the gas-phase ion-pair formation e⁻ + GeH2(C2H4) → GeH2⁻ + C2H4⁺ + e⁻ / B2GP-PLYP-D3(BJ)//ωB97X-D3(BJ) (remark: not checked against measurements) / 0 K thermochemical limit for the reaction: 10.03 eV